Compound; Space group; System; Theory; Remark; Result
CuInTeS; Cc, no. 9; (010) face; r2SCAN+rVV10; -; VBM depth below vacuum 5.03 eV
Sc₃Zr₃Ni₂; Amm2, no. 38; -; BEEF-vdW; -; enthalpy of formation -0.23 eV/atom
Hf22TaNbO24N16; Pm; (021) surface; r2SCAN; -; specific surface energy 1.24 J m⁻²
calcium chromate(V); R3̄c, no. 167; -; HSE06; -; calculated minimum direct energy gap 2.19 eV
Y₆Pd₁₆In₇; Fm3̄m, no. 225; -; r2SCAN; -; net spin moment 0.00 Bohr magnetons per atom
Fe₃Co₄Al; Im3̄m, no. 229; (211) face; r2SCAN; -; specific surface energy 2.96 J m⁻²
BaCa9Ir20; R-3m; -; r2SCAN; -; calculated bandgap energy 0.00 eV
Mg₃Si₄O₁₀(O₂); Cc, no. 9; -; r2SCAN+rVV10; -; "shear modulus 31 GPa; E 82 GPa"
Pb₁₆PdZr₃Ti₁₂O₄₈; P4mm, no. 99; -; HSEsol; -; net spin moment 0.00 Bohr magnetons per atom
Ti₃P₂SI; P3m1, no. 156; -; r2SCAN+D4; the magnetic order is undecided; "site magnetic moment (max.) 0.29 μB; μ_0M_s 0.00 T; absolute spin polarisation at the Fermi level 0.00 %; ferromagnetic stabilization energy relative to the lowest competing magnetic order 0.0 meV per magnetic atom"
HfGe₇O₁₆; P2, no. 3; (110) face; r2SCAN; -; specific surface energy 0.83 J m⁻²
silicon ditelluride; I2₁3, no. 199; -; r2SCAN+rVV10; -; volume per atom 41.6 A^3/atom
VNi3; P63/mmc; -; r2SCAN; -; net spin moment 0.00 Bohr magnetons per atom
copper sulfate; Pnma, no. 62; -; r2SCAN+rVV10; -; B0 77 GPa
Ni7Ge; Fm-3m; (111) surface; RPBE; -; O adsorption energy (RPBE) 0.24 eV
TbFeB₄; Pbam, no. 55; -; r2SCAN; -; B0 199 GPa